| crystal | space group | case | functional | result |
|---|---|---|---|---|
| manganese(II) iodide (MnI₂) | C2/m | +1.6% uniaxial strain along [010] | LDA | total magnetic moment per atom 0.00 μB/atom |
| SnGeC₃ | R3m | - | r2SCAN | electronic DOS in a window of about ±0.2 eV centered on the Fermi energy 0.047 states/eV per atom |
| AgSeVO₅ | Pbcm | +1.5% biaxial strain in the (100) plane | PBEsol | cell parameter a 3.871 Å; unit-cell parameter b 20.67 Å; c lattice constant 5.334 Å; ρ_calc 4.946 g/cm^3; mean nearest-neighbour distance 1.781 Å; shortest bond length from V to its first coordination sphere 1.623 Å |
| B₂AsSb | R3m | - | r2SCAN | volume 16.0 A^3/atom |
| Pt2SSe3 | P2/m | - | rev-vdW-DF2 | ΔH_f -0.40 eV/atom |
| Sn₄S₇Se | R3m | - | PBE | volume 24.8 A^3/atom |
| L10 NiCu | P4/mmm | - | PBE | c-axis resistivity scaling figure of merit (ρ_0λ) 9.289 10⁻¹⁶ Ω m² |
| Mg₃CdZn₄O₈ | Pm | +3% biaxial strain in the (001) plane | PBE | strain energy 11.78 meV per atom; average in-plane stress (tensile positive) 4.702 GPa |